formula  functional  remark  Allen-Feldman thermal conductivity at 300 K [W/mK]  thermal diffusivity κ/(ρc) at 300 K [mm²/s]
amorphous ZnSiSnOx (Zn:Si:Sn = 57:22:21)  r2SCAN+rVV10  a learned potential made the glass; this method failed its lab check; its conductivities tend to be low  0.720  0.290
amorphous Al-La-Y-O-N (cation ratio Al:La:Y = 86:8:6, N/(N+O) = 0.3)  r2SCAN+rVV10  a learned potential made the glass; this method failed its lab check; its conductivities tend to be low  1.14  0.499